Computed values

Formula, Space group, Functional, Result
Ta2Se (0001), No. 164, vdW-DF-cx, surface energy per unit area 0.23 J m⁻²
YCoB4, No. 55, r²SCAN, heat of formation -0.60 eV/atom